First-principles data

* thiophene adsorbed on bare W(110), molecular adsorption, coverage 0.88 nm⁻²: r²SCAN+rVV10 (remark: at best metastable, as a reacted form is lower in r2SCAN+rVV10) shortest C(adsorbate)-W(surface) bond length 2.16 Å, shortest S(adsorbate)-W(surface) bond length 2.47 Å, largest Δd(C-C) on adsorption 0.111 Å, largest S-C bond length change, adsorbed minus free molecule 0.100 Å